First-principles data

DFT (r2SCAN) run on La2MgRh2 [Immm] finished: absorption of a small sphere in water (400 to 700 nm) = 13 μm²/μm³, absorption of a small sphere in water (700 to 1350 nm) = 6.5 μm²/μm³
DFT (r2SCAN) run on CaBePF [P4/nmm, #129] finished: electron mass (in the ab plane) = 0.33 m_e, electron mass (along c) = 5.4 m_e
DFT (r2SCAN) run on Ti-Pt-Ga compound Ti5Pt4Ga [P4/mmm, #123] finished: states at the Fermi level per eV per atom of its element (Ti 3d) = 0.77, states at the Fermi level per eV per atom of its element (Pt 5d) = 0.21, states at the Fermi level per eV per atom of its element (Ga 4s) = 0.024, states at the Fermi level per eV per atom of its element (Ga 4p) = 0.12
r2SCAN shifted to the HSE06 gap run on SrPbSiO4 [P212121] finished: refractive index at 589 nm (along a) = 1.99, refractive index at 589 nm (along b) = 1.97, refractive index at 589 nm (along c) = 2.01
DFT (r2SCAN) run on Hf-Zr-Mo-Cu compound HfZrMoCu [F-43m, #216] finished: nearest neighbours (Hf–Cu) = 2.84 Å, nearest neighbours (Zr–Mo) = 2.84 Å
r2SCAN+rVV10 run on Ba3SrPt [C2/m] finished: resistivity times mean free path along worst axis = 66.4 ×10⁻¹⁶ Ω m², spin polarisation of current = 21 %
r2SCAN+rVV10 run on ordered SnTe0.5S1.5 [C2/m, #12] finished: electron effective mass = 0.47 electron masses
r2SCAN+rVV10 run on C7H7ClN4 [P21/c] finished: volume = 10.7 Å³ per atom
DFT (r2SCAN) run on Ba2IrO4 (barium iridium oxide) [I41/acd, #142] finished: plasma frequency = 2.18 eV, rms Fermi velocity = 2.94 ×10⁵ m/s, resistivity times mean free path = 33.2 ×10⁻¹⁶ Ω m², lowest plasma frequency = 0.26 eV, highest plasma frequency = 2.67 eV, resistivity times mean free path along best axis = 22.3 ×10⁻¹⁶ Ω m²
DFT (r2SCAN) run on Ir-Cu-Au compound IrCuAu [P4/nmm, #129] finished: volume = 14.5 Å³ per atom
DFT (r2SCAN) run on Al-Sn compound AlSn4 [P2/c, #13] finished: states at the Fermi level = 0.46 per eV per atom
DFT (r2SCAN) run on MgPd4Sn [C2/m] finished: nearest neighbours (Mg–Pd) = 2.74 Å, nearest neighbours (Pd–Sn) = 2.76 Å
DFT (r2SCAN) run on ordered LaPd2As0.5P1.5 [P-4m2, #115] (remark: metallic, and in good metals electrons carry most of the heat) finished: bulk over shear modulus = 2.71, longitudinal sound speed = 4.93 km/s, transverse sound speed = 2.45 km/s, mean sound speed = 2.75 km/s, Debye temperature = 310 K, minimum lattice thermal conductivity = 0.78 W/(m K)
DFT (r2SCAN) run on La-Y-Cu compound La4YCu5 [P4/mmm, #123] finished: states at the Fermi level per eV per atom of its element (La 5d) = 0.92, states at the Fermi level per eV per atom of its element (La 4f) = 0.12, states at the Fermi level per eV per atom of its element (Y 4d) = 0.77, states at the Fermi level per eV per atom of its element (Cu 3d) = 0.11
hybrid DFT (HSE06) run on Cs2KRhF6 [Fm-3m] finished: theoretical band gap = 4.64 eV
DFT (r2SCAN) run on Mg-Rh compound Mg4Rh [I4/m, #87] finished: shear modulus = 35.5 GPa, Young's modulus = 87.5 GPa, Poisson ratio = 0.23, density = 3.51 g/cm³, hydrostatic bulk modulus = 52.0 GPa, universal anisotropy index = 2.9
DFT (r2SCAN) run on Zn-Ga-Al compound Zn2Ga5Al2 [Ima2, #46] finished: width of hyperbolic range = 0.00 eV, mean interband ε2 from 800 to 2500 nm = 100
DFT (r2SCAN) run on Au3Sb2 [P-3m1] finished: absorption of a small sphere in water (400 to 700 nm) = 10 μm²/μm³, absorption of a small sphere in water (700 to 1350 nm) = 2.8 μm²/μm³
r2SCAN+rVV10 run on CsErSe2 (cesium erbium selenide) [R-3m, #166] finished: distance to the next valence band = 0.00 eV
DFT (r2SCAN) run on tricalcium diborate (Ca3(BO3)2) [Pnnm, #58] finished: mean Bader charge (Ca) = 1.61 e, mean Bader charge (B) = 2.40 e, mean Bader charge (O) = -1.61 e
DFT (r2SCAN) run on Y2MgPtO6 (yttrium magnesium platinum oxide) [R3, #146] finished: distance to the next valence band = 0.29 eV
DFT (r2SCAN) run on La2Pt4In3 [Cmce] finished: plasma frequency = 3.04 eV, rms Fermi velocity = 3.91 ×10⁵ m/s, resistivity times mean free path = 22.2 ×10⁻¹⁶ Ω m², lowest plasma frequency = 2.84 eV, highest plasma frequency = 3.20 eV, resistivity times mean free path along best axis = 19.3 ×10⁻¹⁶ Ω m²
DFT (r2SCAN) run on YFe3Si2 (yttrium iron silicide) [P63/mmc, #194] finished: resistivity times mean free path along worst axis = 31.5 ×10⁻¹⁶ Ω m², spin polarisation of current = 60 %
DFT (r2SCAN) run on Zr-Rh-Pt-Zn compound Zr3RhPt2Zn3 [P-62m, #189] finished: field gradient Vzz (Zn) = 2.63 ×10²¹ V/m², field gradient's asymmetry (Zn) = 0.00, quadrupole coupling size (Zn) = 7.77 MHz, highest NQR line (Zn) = 2.33 MHz